DFT results

compound; space group; system; method; remark; result
Nb3C2; R-3c; -; HSE06; -; mean density of states in a window of roughly ±0.2 eV centred on EF 0.435 states/eV per atom
Nb5Cr; Cmmm; (010) slab, thickness t = 6.7 Å; HSE12s; doubtful: the k-mesh, or the interpolation on it, may be too coarse; E_vac − EF 4.63 eV
TlNbOBr4; C2; 2D sheet, 2-layer-thick film; rVV10; -; IP 6.70 eV
Ba4As; I4/m; neutral As vacancy, 25-atom cell, Ba-rich; r²SCAN; -; formation enthalpy 0.50 eV
Y12In3Al; P4/mmm; neutral vacancy on the Y sublattice (site 1 of 5), supercell size: 32 atoms, reference: pure elements; HSE06; doubtful: it includes the strain energy of another functional's geometry; formation enthalpy 1.02 eV
Sc5GeS5; C2/m; Se substituting for S (site 2 of 3), 1 in 20; r2SCAN+SOC; -; mean density of states in a window of roughly ±0.4 eV centred on EF 0.224 states/eV per atom
YPt3P; I4mm; -; WC; -; mean density of states in a window of roughly ±0.4 eV centred on EF 0.413 states/eV per atom
Au2GaSb; I-42d; -; r²SCAN; doubtful: it includes the strain energy of another functional's geometry; formation enthalpy -0.04 eV/atom
TaW3S2Se6; Pm; neutral vacancy on the Se sublattice (site 3 of 6), 24 atoms/cell; OFR2; doubtful: the average over energy may be far from the value at the Fermi level itself, and can even change the other way; mean density of states in a window of roughly ±0.4 eV centred on EF 0.169 states/eV per atom
Ca3Pt2Ga9; C2/m; neutral vacancy on the Ca sublattice (12-fold site), 28 atoms/cell; rev-vdW-DF2; -; mean density of states in a window of roughly ±0.4 eV centred on EF 0.335 states/eV per atom
SrCa2Te3; Immm; (001) slab, thickness t = 6.8 Å; r2SCAN+D3(BJ); -; calculated minimum direct energy gap 1.152 eV
LaAuGe; -; (11-20) slab, thickness: approx. 9 Å, indexing: ordered cell, substitution: Cd for outermost Au; PBEsol; -; "mean nearest-neighbour distance 2.767 angstrom; thickness excluding van der Waals radii 7.425 angstrom; distance from a substituted site to the nearest host atom in the film 2.655 angstrom"
lizardite (Mg3H4Si2O9); P31m; -; HSE06+D3; -; calculated VBM–CBM gap 6.29 eV
Sr2Ca2SiGe; Imma; -; SevenNet-l3i5 (machine-learned potential); -; "transverse elastic wave velocity in the polycrystal 2.159 km s⁻¹; θD from the mean sound velocity 226.5 K"
Cu3AsS4; P-43m; Zn-for-As substitution, 1 of 8 replaced; HSE06; -; mean density of states in a window of roughly ±0.4 eV centred on EF 0.275 states/eV per atom
WCr4Al; F-43m; neutral interstitial He atom, 24 atoms/cell; HISS; -; mean density of states in a window of roughly ±0.4 eV centred on EF 0.361 states/eV per atom